Task: estimate the rev-vdW-DF2 result for Ru(Me-amd)2(CO)2 adsorbed on Ru(10-15) precovered with 5.9 Al per nm² (1.69 nm² cell, Me-amd: N,N'-dimethylacetamidinate).
Answer: q_Bader(ads) -2.08 e, adsorption-induced work function change -0.95 eV and harmonic ν_max of the adsorbate 3093 cm⁻¹